Simulation summary

At the r2SCAN+rVV10 level, triclinic W2HgSmO8 (P-1) shows a shear modulus of 28 GPa and a Young's modulus of 73 GPa.